Calculated properties

crystal & case & theory & remark & switching barrier [meV per formula unit] & energy of the reversed state relative to the start, with the dopants left in place [meV per formula unit] & spontaneous polarization (half the charge switched along c) [μC/cm²] \\
\hline
polar orthorhombic (Pca21) ZrO$_{2}$ with N on 3.12% of the anion sites and compensating vacancies on 1.56% of the O sites & (111) film, 0% biaxial strain, Zr$_{32}$O$_{61}$N$_{2}$ supercell, uniform switching with O crossing the cation planes via Pbcm & LDA & not checked against measurements & 149.9 & 17.5 & 66.5 \\